DFT results

Within DFT (r2SCAN), the (001) facet of Co₃FeLa₄Si₄ (space group P-42m) is found to have a surface energy per unit area of 0.4 J m⁻².
Rh₂Os₃Ni₃Ta₄ (space group Pm) was studied in DFT (r2SCAN), where its calculated band-gap energy equals 0.0 eV.